First-principles data

Compound; Case; Functional; Average bond distance r(Ir–Cl) [Å]; Ir–water bond distance (avg.) [Å]; Number of hydrogen bonds donated to outer-sphere water molecules; Total number of HBs accepted from the outer solvating waters
[IrCl₄(H₂O)₂]⁻ in aqueous solution; octahedral structure, 2S + 1 = 1; B3LYP-D4/C-PCM with 12 explicit outer waters; 2.390; 2.107; 4; 8